Relaxed structures from a DFT study of the aqueous cleavage of the Si-N bond of Si(CH3)2(NH2)-NHSiH3 (a cluster model of SiCN) by HF with H3PO4; 3 further explicit waters, its parts already together

They can include metastable forms and fragments. Learned potentials proposed many of the starting structures.

The reactants' complex (2 C, 1 F, 22 H, 2 N, 7 O, 1 P and 2 Si atoms, singlet), relaxed in B3LYP-D4 in a continuum of water:
37
pbc="F F F"
C -3.285 -1.901 0.797
Si -1.764 -1.138 0.078
C -1.22 -1.788 -1.563
N -0.393 -1.642 1.224
N -1.82 0.569 0.143
Si -2.884 1.64 0.991
F 2.664 -0.884 -1.94
O 1.948 -0.201 0.262
P 1.86 1.34 0.531
O 0.858 1.948 -0.528
O 3.28 1.962 0.265
O 1.401 1.654 1.907
O 1.102 0.987 -2.917
O 4.517 0.973 -1.789
O -0.206 0.084 3.474
H -4.167 -1.659 0.183
H -3.469 -1.544 1.823
H -3.179 -2.997 0.829
H -1.034 -2.873 -1.514
H -0.292 -1.291 -1.887
H -1.995 -1.602 -2.324
H 0.525 -1.335 0.852
H -0.34 -2.655 1.384
H -1.011 1.048 -0.268
H -2.592 1.732 2.448
H -4.286 1.178 0.85
H -2.737 2.995 0.405
H 2.261 -0.527 -0.707
H -0.466 -1.165 2.152
H 0.964 1.626 -1.492
H 3.794 1.603 -0.541
H 1.609 1.558 -3.514
H 1.706 0.23 -2.696
H 3.926 0.189 -1.939
H 5.383 0.607 -1.552
H 0.358 0.688 2.931
H -1.016 0.588 3.644

The products' complex (2 C, 1 F, 22 H, 2 N, 7 O, 1 P and 2 Si atoms, singlet), relaxed in B3LYP-D4 in a continuum of water:
37
pbc="F F F"
C 2.709 1.362 0.052
Si 1.243 2.314 -0.506
C 0.35 1.781 -2.02
N 0.079 2.514 0.88
N 1.877 -3.465 0.053
Si 1.431 -2.966 -1.571
F 1.702 3.864 -0.726
O 1.402 -1.566 1.891
P -0.04 -0.905 1.815
O 0.009 0.386 2.596
O -0.152 -0.569 0.251
O -1.112 -1.89 2.211
O -2.594 2.61 0.001
O -3.648 -1.541 1.453
O -2.653 -0.075 -0.558
H 3.119 1.786 0.983
H 2.444 0.31 0.231
H 3.49 1.399 -0.724
H -0.017 0.751 -1.918
H -0.504 2.446 -2.225
H 1.04 1.824 -2.879
H -0.914 2.628 0.554
H 0.305 3.345 1.443
H 1.398 -4.309 0.379
H 1.993 -1.619 -1.813
H 1.957 -3.887 -2.615
H -0.046 -2.954 -1.651
H 1.558 -2.309 1.204
H 2.88 -3.621 0.185
H 0.077 1.692 1.555
H -1.078 -0.404 -0.081
H -2.702 3.119 -0.817
H -2.69 1.665 -0.27
H -4.109 -1.02 2.128
H -2.725 -1.676 1.807
H -3.155 -0.603 0.123
H -2.924 -0.417 -1.424

An intermediate (2 C, 1 F, 22 H, 2 N, 7 O, 1 P and 2 Si atoms, singlet), relaxed in B3LYP-D4 in a continuum of water:
37
pbc="F F F"
C 3.508 -1.131 -1.279
Si 1.988 -0.123 -0.905
C 0.449 -0.208 -1.947
N 2.697 1.44 -1.94
N 1.262 -1.402 0.457
Si 2.14 -1.636 2.009
F 2.034 0.952 0.38
O -2.44 1.429 2.673
P -1.447 1.107 1.594
O -0.073 1.83 1.993
O -1.82 1.859 0.233
O -1.2 -0.358 1.314
O -2.729 -1.636 -0.518
O -4.058 0.797 -0.704
O -5.025 1.041 1.891
H 3.376 -2.199 -1.055
H 3.777 -1.029 -2.342
H 4.361 -0.762 -0.686
H 0.002 -1.213 -1.928
H 0.652 0.065 -2.993
H -0.299 0.497 -1.55
H 2.055 2.24 -1.92
H 3.592 1.779 -1.572
H 1.122 -2.303 -0.015
H 3.592 -1.583 1.742
H 1.725 -0.552 2.917
H 1.765 -2.957 2.559
H 2.853 1.214 -2.928
H -5.523 1.856 2.057
H 0.302 -1.06 0.703
H -2.664 1.504 -0.19
H -2.171 -1.772 -1.299
H -2.132 -1.204 0.147
H -3.711 -0.126 -0.733
H -4.539 0.857 0.156
H -4.113 1.218 2.239
H 0.691 1.568 1.44

An intermediate (2 C, 1 F, 22 H, 2 N, 7 O, 1 P and 2 Si atoms, singlet), relaxed in B3LYP-D4 in a continuum of water:
37
pbc="F F F"
C -1.511 -1.968 -1.316
Si -1.618 -1.129 0.359
C -3.012 -1.509 1.554
N -0.629 -2.824 1.151
N -0.247 -0.143 0.873
Si 0.723 -0.22 2.314
F -2.427 0.318 -0.304
O -0.021 2.729 -0.447
P -0.282 2.681 -1.995
O -0.277 3.978 -2.708
O 0.8 1.727 -2.628
O -1.698 1.998 -2.105
O 2.352 3.197 0.381
O 1.566 -0.336 -1.238
O 3.714 0.901 -0.046
H -0.532 -2.446 -1.478
H -1.688 -1.261 -2.139
H -2.277 -2.76 -1.382
H -3.878 -0.848 1.406
H -2.664 -1.39 2.594
H -3.35 -2.552 1.443
H 0.329 -2.943 0.809
H -0.595 -2.893 2.173
H -0.39 0.834 0.598
H 1.765 -1.271 2.193
H 1.376 1.096 2.494
H -0.076 -0.538 3.527
H -1.933 1.313 -1.415
H 0.94 2.933 -0.142
H -1.144 -3.654 0.843
H 1.054 0.896 -2.109
H 2.768 3.909 -0.129
H 2.907 2.388 0.213
H 1.539 -1.203 -1.671
H 0.92 -0.38 -0.477
H 4.455 0.997 -0.663
H 3.04 0.371 -0.532
